Simulation summary

formula & symmetry & method & remark & total magnetic moment per atom [μ_B/atom] \\
\hline
ordered Sc0.5Al0.5N & Pna21 & r²SCAN+rVV10 & - & 0.00 \\
CuTa2Te4 & Pm & r2SCAN meta-GGA & - & 0.00 \\
TbPS4 & I41/acd & HSE06 hybrid DFT & 4f moments left out & 0.00 \\
Ca8C & Fm-3m & r2SCAN meta-GGA & - & 0.15 \\